[RPBE] silicon solute at the Σ3[1-10](111) symmetrical tilt grain boundary in body-centered cubic tantalum, 1 solute atom per 0.76 nm² (remark: the same calculation in r2SCAN missed its lab check): energy change on moving the solute from a substitutional site in bulk Ta to the most stable segregation site = -1.63 eV
[HSE06 on r2SCAN geometries] amorphous oxide with a metal composition of In:Ga:Zn = 1:4:1, O atom (bonded to 1 In and 2 Ga; 3.80 Å from the defect) at an O vacancy (charge 0; the missing O was bonded to 1 In and 2 Ga; nearest metals Ga at 1.3 Å, In at 1.9 Å, Ga at 2.0 Å, Zn at 3.3 Å and Ga at 3.4 Å) (remark: such values missed their lab check; a learned potential made the glass): ¹⁷O NMR quadrupolar coupling parameter C_Q = 6.40 MHz